According to rVV10, HfW3S6Te2 (P3m1) (remark: without LO-TO splitting) has a top zone-centre optical mode of 385 cm-1.